Computed values

the reaction MoH2Cp2* → MoH2(Cp)* + (Cp)* on Mo(110) precovered with 1.1 (Cp) per nm² (simulation cell of 1.75 nm² in the surface plane) was studied in r2SCAN+rVV10//rev-vdW-DF2 (remark: the same calculation in rev-vdW-DF2 missed its lab check on clean surfaces' barriers; the barrier may be far too high, as the path may not begin at the reactant's lowest pose), where its transition-state energy relative to the gas-phase reactant equals -4.25 eV. Within RPBE//rev-vdW-DF2, Rh(CH2CHCH2)3(ads) → Rh(CH2CHCH2)2(ads) + CH2CHCH2(ads) on H-covered Rh(111), initial H coverage 5.1 atoms nm⁻² (simulation cell of 1.57 nm² in the surface plane) (remark: any barrier to entering the layer is left out; only an estimate, as no saddle converged) is found to have a transition-state energy relative to the gas-phase reactant of 0.42 eV. the reaction AlH2(acac)* → AlH(acac)* + H* on Ir(111) (acac: acetylacetonate) was studied in RPBE//rev-vdW-DF2, where its transition-state energy relative to the gas-phase reactant equals -2.62 eV. Within optB88-vdW//rev-vdW-DF2, the reaction Ru(tmm)(CO)3* → Ru(CH2C(CH)CH2)(CO)3* + H* on Ru(0001) precovered with 10.1 H per nm² (1.59 nm² cell, tmm: trimethylenemethane) (remark: the same calculation in rev-vdW-DF2 missed its lab check on clean surfaces' barriers; the search may have missed a lower arrangement of the layer) is found to have a transition-state energy relative to the gas-phase reactant of -2.29 eV and a TS energy shift, covered minus clean surface, gas-referenced of 0.44 eV.